* SiO2(101) (α-cristobalite, 4.9 single silanols/nm²), reaction O-H* + GeF4 → O-GeF3* + HF (first ligand exchange), 1.63 nm² cell: r2SCAN+rVV10 (remark: the saddle covers only part of the step; so low a frequency is only rough) lower bound for the imaginary frequency ν‡ at the saddle point 33 cm-1
* bare α-Al2O3(0001), reaction SiH2Cl2 → SiH2Cl* + Cl* (dissociative adsorption), 1.37 nm² cell: r2SCAN+rVV10 (remark: so low a frequency is only rough) lower bound for the imaginary frequency ν‡ at the saddle point 114 cm-1
* Si0.5Ge0.5(100)-(2×1):F (one F per dimer atom), etch step (*Si)GeF3 + *Ge-F → *Si + *Ge + GeF4(g) (GeF4 leaving, with a neighbour's F; once the site has reacted with 2 F2), at the Ge that starts bonded to F at 1.70, F at 1.76, F at 1.76, F at 2.27 and Si at 2.37 Å, whose 2.37 Å bond breaks, 1.22 nm² cell: r2SCAN+rVV10 (remark: one random arrangement of the alloy; the saddle covers only a later part of the step; so low a frequency is only rough) ν_imag(TS) (lower bound) 72 cm-1
* Si(111) surface with each topmost Si atom capped by a single CH3, etch step (*Si)3Si(CH3) + HCl(g) → (*Si)3SiCl + CH4(g) (HCl replacing CH3), 1.15 nm² cell: r2SCAN+rVV10 (remark: so low a frequency is only rough) ν_imag(TS) (lower bound) 96 cm-1